1. hafnon (HfSiO₄), neutral silicon vacancy, 36 atoms per supercell, pure elements as reference: PW91 (remark: doubtful: it includes the strain energy of another functional's geometry) defect formation energy 14.21 eV
2. tetragonal LuSH [P4/nmm], neutral hydrogen vacancy, 24 atoms per supercell, pure elements as reference: RPBE (remark: doubtful: it includes the strain energy of another functional's geometry) defect formation energy 0.97 eV
3. Hf3ZnN [Cmcm], neutral Zn interstitial, 30-atom cell, from the pure elements: revPBE (remark: doubtful: it includes the strain energy of another functional's geometry) defect formation energy 3.69 eV
4. tetragonal Si₃C [P4̄m2], neutral carbon vacancy, biaxially strained by +1.2% in the (001) plane, supercell of 32 atoms, carbon-rich: PBEsol defect formation energy 0.92 eV
5. SiO2 [Cm], neutral O vacancy (site 8 of 14), 36-atom cell, O-rich: TPSS (remark: doubtful: it includes the strain energy of another functional's geometry) defect formation energy 5.24 eV
6. hexagonal GeC [P6̄m2], neutral native germanium interstitial, germanium-rich, 36 atoms/cell: r²SCAN (remark: doubtful: it includes the strain energy of another functional's geometry) defect formation energy 7.59 eV
7. NaLiHg [P-6m2], neutral Li-on-Hg antisite, 36-atom cell, from the pure elements: PET-OMat-S (machine-learned potential) defect formation energy 0.64 eV
8. rhombohedral GeTe, neutral germanium vacancy, biaxially strained by -1.5% in the (0001) plane, supercell of 32 atoms, germanium-rich: r²SCAN (remark: doubtful: it includes the strain energy of another functional's geometry) defect formation energy 0.03 eV
9. Al4TeSeS2, neutral S vacancy (site 2 of 2) in a sheet, 32-atom cell, from the pure elements: PBEsol defect formation energy 2.98 eV
10. trigonal InSc₂N₃ [P3̄m1], neutral interstitial lithium atom, 48 atoms per supercell, pure elements as reference: PBEsol defect formation energy 2.28 eV
11. NbSi3C4 [P3m1], neutral Li interstitial, 32-atom cell, from the pure elements: PET-MAD-S 1.6 (machine-learned potential) defect formation energy 0.78 eV
12. MgI₂, neutral iodine vacancy in a sheet, iodine-rich, 36 atoms/cell: PBEsol defect formation energy 3.43 eV